Simulation summary

Calculations on Y3AgPd8Bi4 (space group I4/mmm) with MS0 (remark: doubtful: it includes the strain energy of another functional's geometry) yield an E_mix (ref. YPd2Bi and AgPd2Bi, both P4/mmm) of 8.759 meV atom⁻¹.